DFT results

Within DFT (PBEsol), Ti<sub>2</sub>Ni (space group Fd-3m) is found to have a density of states within about 0.4 eV of the Fermi energy of 1.485 states/eV per atom.
As replacing Se (As<sub>Se</sub>) (site 2 of 4) in TiMo<sub>3</sub>Se<sub>8</sub> (space group P-6m2) (1-in-24 replacement) was studied in r2SCAN+D3(BJ), where its density of states within about 0.4 eV of the Fermi energy equals 0.258 states/eV per atom.